tetragonal Zr3Sc3Ru2Pd4 (I4/mmm); rVV10; cell volume per atom 18.3 A^3/atom
monoclinic Cd6S5Se (C2/m); r²SCAN+SOC; cell volume per atom 20.7 A^3/atom
SrPbFeNbO6 (F-43m); r2SCAN (remark: not the ground state); cell volume per atom 12.7 A^3/atom
monoclinic Cd4Zn2SeS3Te2 (C2), under biaxial strain of -3% in the (001) plane; HSE06; cell volume per atom 26.3 A^3/atom